{"compound": "the gas-phase dissociative ionization e⁻ + SbHBr2 → SbHBr + Br⁺ + 2 e⁻", "method": "B2GP-PLYP-D3(BJ)//ωB97X-D3(BJ)", "remark": "not checked against measurements", "thermochemical threshold energy at 0 K [eV]": 14.38}
{"compound": "the gas-phase dissociative electron attachment e⁻ + Ti(SH) → Ti + SH⁻", "method": "ωB97M-V//ωB97X-D3(BJ)", "remark": "not checked against measurements; a ground state's spin is unsure", "thermochemical threshold energy at 0 K [eV]": 0.82}
{"compound": "the gas-phase dissociative ionization e⁻ + BCl(NMe3) → BCl⁺ + NMe3 + 2 e⁻", "method": "CCSD(T)//ωB97X-D3(BJ)", "remark": "not checked against measurements", "thermochemical threshold energy at 0 K [eV]": 10.54}
{"compound": "the gas-phase dissociative electron attachment e⁻ + BH2(OiPr) → BH2 + OiPr⁻", "method": "ωB97M-V//ωB97X-D3(BJ)", "remark": "not checked against measurements", "thermochemical threshold energy at 0 K [eV]": 4.37}
{"compound": "dissociative (e,2e) reaction of gas-phase RuOI2 leading to neutral RuI2 and the O⁺ ion", "method": "B2GP-PLYP-D3(BJ)//ωB97X-D3(BJ)", "remark": "not checked against measurements; a ground state's spin is unsure", "thermochemical threshold energy at 0 K [eV]": 18.68}
{"compound": "Fe⁺ + H + 2e⁻ channel of gas-phase FeH electron ionization", "method": "B2GP-PLYP-D3(BJ)//ωB97X-D3(BJ)", "remark": "not checked against measurements; spin-contaminated; a ground state's spin is unsure", "thermochemical threshold energy at 0 K [eV]": 9.31}
{"compound": "electron-impact ion-pair formation from gas-phase IrCl3(OH) yielding IrCl3⁺ and OH⁻", "method": "r²SCAN-D4//ωB97X-D3(BJ)", "remark": "not checked against measurements; a ground state's spin is unsure", "thermochemical threshold energy at 0 K [eV]": 10.40}
{"compound": "the gas-phase dissociative ionization e⁻ + GaH(NH2)2 → Ga(NH2)2 + H⁺ + 2 e⁻", "method": "ωB97M-V//ωB97X-D3(BJ)", "remark": "not checked against measurements", "thermochemical threshold energy at 0 K [eV]": 17.01}
{"compound": "ion-pair production in the gas phase (e + SFBr → SF⁺ + Br⁻ + e)", "method": "ωB97M-V//ωB97X-D3(BJ)", "remark": "not checked against measurements", "thermochemical threshold energy at 0 K [eV]": 9.17}
{"compound": "gas-phase dissociative ionization e⁻ + Co(iPr-amd) → Co + iPr-amd⁺ (rearranged) + 2 e⁻", "system": "iPr-amd: N,N'-diisopropylacetamidinato", "method": "ωB97M-V//ωB97X-D3(BJ)", "remark": "not checked against measurements", "thermochemical threshold energy at 0 K [eV]": 8.78}
{"compound": "dissociative (e,2e) ionization of gas-phase Os(OH)3 to OH⁺ and neutral Os(OH)2", "method": "CCSD(T)//ωB97X-D3(BJ)", "remark": "not checked against measurements; includes a large, rough spin-orbit shift; a ground state's spin is unsure", "thermochemical threshold energy at 0 K [eV]": 16.37}
{"compound": "gas-phase dissociative electron attachment e⁻ + Sn(nBu)Cl2 → SnCl2⁻ + nBu", "method": "B2GP-PLYP-D3(BJ)//ωB97X-D3(BJ)", "remark": "not checked against measurements", "thermochemical threshold energy at 0 K [eV]": -0.70}